Calculated properties

[r²SCANh] CaZn31O16S16 (C2): mass density = 4.79 g/cm³, decomposition energy ΔE_d (compound minus competing phases) = 81 meV per atom
[HSEsol] Pb7ZnGa16Te16Se16 (P1): mass density = 6.14 g/cm³, decomposition energy ΔE_d (compound minus competing phases) = 47 meV per atom
[r2SCAN] CuMgInTe3 (Cm): mass density = 5.15 g/cm³, decomposition energy ΔE_d (compound minus competing phases) = 25 meV per atom, cohesive energy of the solid = 3.04 eV/atom
[r2SCAN] Ta2Cu (I4/mmm): mass density = 14.70 g/cm³, decomposition energy ΔE_d (compound minus competing phases) = 177 meV per atom, cohesive energy of the solid = 6.43 eV/atom, density of states at the Fermi level = 0.69 per eV per atom